{"formula": "splitting of a free MoF5(NiPr2) molecule into neutral MoF4(NiPr2) and F fragments", "xc": "B2GP-PLYP-D3(BJ)//ωB97X-D3(BJ)", "remark": "not checked against measurements", "bond dissociation energy at 0 K [eV]": 3.46}
{"formula": "gas-phase dissociation GeCl3(NHMe) → GeCl2(NHMe) + Cl", "xc": "CCSD(T)//ωB97X-D3(BJ)", "remark": "not checked against measurements", "bond dissociation energy at 0 K [eV]": 3.89}
{"formula": "gas-phase dissociation TeMe(NHtBu) → TeMe + NHtBu", "xc": "B2GP-PLYP-D3(BJ)//ωB97X-D3(BJ)", "remark": "not checked against measurements", "bond dissociation energy at 0 K [eV]": 2.03}
{"formula": "the gas-phase dissociation MnCp(CO)2(NH3) → MnCp(CO)(NH3) + CO", "xc": "r2SCAN-D4//ωB97X-D3(BJ)", "remark": "not checked against measurements; the double hybrid and the other functionals disagree; a ground state's spin is unsure", "bond dissociation energy at 0 K [eV]": 2.07}
{"formula": "gas-phase dissociation CoCp(NCMe) → CoCp + MeCN", "case": "NCMe: acetonitrile", "xc": "B2GP-PLYP-D3(BJ)//ωB97X-D3(BJ)", "remark": "not checked against measurements; a ground state's spin is unsure; spin-contaminated", "bond dissociation energy at 0 K [eV]": 0.92}
{"formula": "gas-phase dissociation MgCl(OSiMe3) → Mg(OSiMe3) + Cl", "xc": "CCSD(T)//ωB97X-D3(BJ)", "remark": "not checked against measurements", "bond dissociation energy at 0 K [eV]": 4.79}
{"formula": "gas-phase dissociation Ni(CO)2(NCMe) → Ni(CO)(NCMe) + CO", "case": "NCMe: acetonitrile", "xc": "B2GP-PLYP-D3(BJ)//ωB97X-D3(BJ)", "remark": "not checked against measurements", "bond dissociation energy at 0 K [eV]": 1.27}
{"formula": "gas-phase dissociation P(NH2)(NHtBu)2 → P(NHtBu)2 + NH2", "xc": "B2GP-PLYP-D3(BJ)//ωB97X-D3(BJ)", "remark": "not checked against measurements", "bond dissociation energy at 0 K [eV]": 3.34}
{"formula": "gas-phase dissociation BMe2Ph → BMe2 + Ph", "xc": "r2SCAN-D4//ωB97X-D3(BJ)", "remark": "not checked against measurements", "bond dissociation energy at 0 K [eV]": 4.60}
{"formula": "gas-phase dissociation Sc(OEt)3 → Sc(OEt)2 + OEt", "xc": "B2GP-PLYP-D3(BJ)//ωB97X-D3(BJ)", "remark": "not checked against measurements; a structure keeps a stray imaginary mode", "bond dissociation energy at 0 K [eV]": 4.93}
{"formula": "the gas-phase dissociation ScH(iPr)2 → ScH(iPr) + iPr", "xc": "CCSD(T)//ωB97X-D3(BJ)", "remark": "not checked against measurements", "bond dissociation energy at 0 K [eV]": 2.84}
{"formula": "gas-phase dissociation GaMe(Me-amd) → GaMe + Me-amd", "case": "Me-amd: N,N'-dimethylacetamidinato", "xc": "CCSD(T)//ωB97X-D3(BJ)", "remark": "not checked against measurements", "bond dissociation energy at 0 K [eV]": 2.33}